According to DFT-PBEsol, HfZrMoAu (F-43m) has a density of states within about 0.2 eV of the Fermi level of 0.769 states/eV per atom, a mean Fermi velocity of 4.270 10⁵ m/s, a shear modulus (Hill average) of 54.91 GPa, a Young's modulus (Hill average) of 148.6 GPa, an elastic constant C11 of 217.3 GPa and an elastic constant C12 of 143.5 GPa.
According to GAM, RuPtW (P4/nmm, #129) has a density of states within about 0.2 eV of the Fermi level of 0.677 states/eV per atom.
According to DFT (r2SCAN), CaMgGa3 (I-4m2) (on the lattice of CaZnGa3) has a density of states within about 0.2 eV of the Fermi level of 0.213 states/eV per atom.
According to MS-B86bl, GaNiTi (P-62m, #189) has a density of states within about 0.2 eV of the Fermi level of 0.557 states/eV per atom.
According to hybrid DFT (HSE06), 1T-molybdenum ditelluride has a density of states within about 0.2 eV of the Fermi level of 0.274 states/eV per atom and a mean Fermi velocity of 4.054 10⁵ m/s.
According to DFT-PBEsol, BaPt3Si2 (P6/mmm) (on the lattice of BaPt3Ge2) (remark: doubtful) has a density of states within about 0.2 eV of the Fermi level of 0.630 states/eV per atom.
At the r2SCAN+D3(BJ)-ATM level, RhTi2 (I4/mmm, #139) (-1% (100) biaxial strain) shows a density of states within about 0.2 eV of the Fermi level of 0.426 states/eV per atom, a mean Fermi velocity of 4.389 10⁵ m/s, an energy relative to the unstrained cell of 3.163 meV/atom and a mean in-plane stress, positive in tension of -3.328 GPa.
According to DFT-PBEsol, Al2RhRu (P4/mmm, #123) has a density of states within about 0.2 eV of the Fermi level of 0.451 states/eV per atom, a mean Fermi velocity of 5.380 10⁵ m/s, a shear modulus (Hill average) of 123.0 GPa, a Young's modulus (Hill average) of 310.5 GPa, an elastic constant C11 of 382.1 GPa and an elastic constant C12 of 131.0 GPa.
According to vdW-DF3-opt1, platinum has a density of states within about 0.2 eV of the Fermi level of 1.835 states/eV per atom, a mean Fermi velocity of 4.242 10⁵ m/s, a Drude plasma energy (mean over directions) of 8.742 eV and a resistivity times mean free path, ρλ (mean over directions) of 3.525 10⁻¹⁶ Ω m². Experiment gives it a plasma energy of 5.15 eV (fcc, optical).
According to DFT-PBEsol, Sn2Ti (I4/mmm, #139) has a density of states within about 0.2 eV of the Fermi level of 1.054 states/eV per atom, a mean Fermi velocity of 4.034 10⁵ m/s, a Drude plasma energy (mean over directions) of 5.239 eV, a Drude plasma energy (in the basal plane) of 5.413 eV, a Drude plasma energy (along c) of 4.872 eV and a resistivity times mean free path, ρλ (mean over directions) of 9.386 10⁻¹⁶ Ω m².
According to optB86b-vdW, SnSi3 (Pmma, #51) (uniaxially strained by -3% along [001]) has a density of states within about 0.2 eV of the Fermi level of 0.114 states/eV per atom.
According to DFT-PBEsol, Zr2O (P-3m1, #164) has a density of states within about 0.2 eV of the Fermi level of 0.334 states/eV per atom and a mean Fermi velocity of 4.569 10⁵ m/s.
According to SCAN, aluminum monotelluride (Fm-3m, #225) (+1.5% [001] uniaxial strain, lateral dimensions fixed) has a density of states within about 0.2 eV of the Fermi level of 0.424 states/eV per atom, a mean Fermi velocity of 10.21 10⁵ m/s, an energy relative to the unstrained cell of 1.598 meV/atom and a uniaxial stress, positive in tension of 1.494 GPa.
According to hybrid DFT (HSE06), PbGeSi3 (R3m, #160) has a density of states within about 0.2 eV of the Fermi level of 0.089 states/eV per atom.
At the DFT (r2SCAN) level, AlB2-type tungsten diboride shows a density of states within about 0.2 eV of the Fermi level of 0.442 states/eV per atom and a mean Fermi velocity of 7.548 10⁵ m/s.
At the DFT-PBEsol level, ZnLi3 (P-6m2, #187) shows a density of states within about 0.2 eV of the Fermi level of 0.379 states/eV per atom, a mean Fermi velocity of 8.150 10⁵ m/s, a Drude plasma energy (mean over directions) of 6.984 eV, a Drude plasma energy (in the basal plane) of 7.335 eV, a Drude plasma energy (along c) of 6.224 eV and a resistivity times mean free path, ρλ (mean over directions) of 9.449 10⁻¹⁶ Ω m².
At the MS2 level, Ge2Sn5Si (Cmm2) (+3% biaxial strain in the (001) plane) shows a density of states within about 0.2 eV of the Fermi level of 0.107 states/eV per atom.
According to DFT (LDA), Co2GaAl (P4/mmm) has a density of states within about 0.2 eV of the Fermi level of 0.567 states/eV per atom and a mean Fermi velocity of 2.567 10⁵ m/s.
According to DFT (r2SCAN), Ta3ZrW2 (P4/mmm) has a density of states within about 0.2 eV of the Fermi level of 0.933 states/eV per atom.
At the r2SCAN+rVV10 level, ScIr2Pb (Fm-3m) shows a density of states within about 0.2 eV of the Fermi level of 0.307 states/eV per atom, a mean Fermi velocity of 5.660 10⁵ m/s, a spin polarisation near the Fermi level of 73.95 % and a largest spin moment on one atom of 0.554 μB.
At the DFT (r2SCAN) level, PtCaSiGe2 (I4mm, #107) (+2.4% (110) biaxial strain) shows a density of states within about 0.2 eV of the Fermi level of 0.311 states/eV per atom, an energy relative to the unstrained cell of 8.976 meV/atom and a mean in-plane stress, positive in tension of 3.177 GPa.
At the WC level, ScRuNiAl (F-43m) shows a density of states within about 0.2 eV of the Fermi level of 0.265 states/eV per atom and a mean Fermi velocity of 3.557 10⁵ m/s.
According to rev-vdW-DF2, CdMg2N2 (I4/mmm, #139) (in the unit cell of Mg2ZnN2) has a density of states within about 0.2 eV of the Fermi level of 0.156 states/eV per atom.
According to hybrid DFT (HSE06), Pb4AgNi (P4/mmm, #123) has a density of states within about 0.2 eV of the Fermi level of 0.452 states/eV per atom.
At the hybrid DFT (HSE06) level, FeV2 (P-3m1, #164) (in the unit cell of V2Ru) shows a density of states within about 0.2 eV of the Fermi level of 0.247 states/eV per atom.
According to DFT-PBEsol, Au4Ag4Ge (I4/mmm, #139) (remark: doubtful) has a density of states within about 0.2 eV of the Fermi level of 0.258 states/eV per atom.
At the DFT (r2SCAN) level, Al5N2As3 (Cm, #8) shows a density of states within about 0.2 eV of the Fermi level of 0.020 states/eV per atom.
According to mBEEF, delta-Ni2Al3 (P-3m1, #164) (-3% [11-20] uniaxial strain, lateral dimensions fixed) has a density of states within about 0.2 eV of the Fermi level of 0.248 states/eV per atom, an energy relative to the unstrained cell of 10.27 meV/atom and a uniaxial stress, positive in tension of -8.318 GPa.
According to DFT (LDA), A15 Cr3Pt (Pm-3n) has a density of states within about 0.2 eV of the Fermi level of 1.505 states/eV per atom.
According to DFT (r2SCAN), Nb3Pd (Pm-3n) has a density of states within about 0.2 eV of the Fermi level of 1.211 states/eV per atom.
According to DFT (r2SCAN), ZrAgGa (C2/m) has a density of states within about 0.2 eV of the Fermi level of 0.564 states/eV per atom, a Drude plasma energy (mean over directions) of 3.421 eV and a resistivity times mean free path, ρλ (mean over directions) of 17.72 10⁻¹⁶ Ω m².
At the HISS+SOC level, CuRu5MoW (Amm2, #38) shows a density of states within about 0.2 eV of the Fermi level of 0.477 states/eV per atom.